Calculated properties

Compound & Case & Theory & Remark & log10 of the first-order rate constant for reaction of the adsorbed species, in s⁻¹, at 250 °C \\
\hline
hydroxyl-covered (1̄11) face of monoclinic-phase HfO₂ with 2.3 singly coordinated and 2.3 bridging OH species per nm² & reaction HfCl4 → HfCl3* + Cl*, 1.31 nm² supercell, gas pressure 10 Pa & transition-state theory on optB88-vdW//r2SCAN+rVV10 & r2SCAN+rVV10 missed its lab check on sticking probabilities; a higher saddle may lie on the way; other bonds change too & 9.1 \\
amorphous SiO₂ surface with an OH density of 4.1 nm⁻² & reaction triazole → C2H2N3* + H* (by N-H scission, opening one of the surface's Si-O bonds; triazole = 1,2,4-triazole), 1.45 nm² supercell, gas pressure 10 Pa & transition-state theory on rev-vdW-DF2//r2SCAN+rVV10 & this method missed its lab check on sticking probabilities; one patch of a glass that a learned potential made; the slab has a lower form; with estimated vibrations & -3.1 \\
a-Si₃N₄ with an areal density of 4.3 per nm² for NH₂ and 4.3 per nm² for NH & reaction N-H* + Si2Cl6 → N-SiCl3* + SiHCl3, 1.16 nm² supercell, gas pressure 10 Pa & transition-state theory on ωB97M-V//r2SCAN+rVV10 & r2SCAN+rVV10 missed its lab check on sticking probabilities; a higher saddle may lie on the way; includes a surface proton's move; its edge-sharing tetrahedra may be unusually reactive; one patch of a glass that a learned potential made; the slab has a lower form; with estimated vibrations & 5.4 \\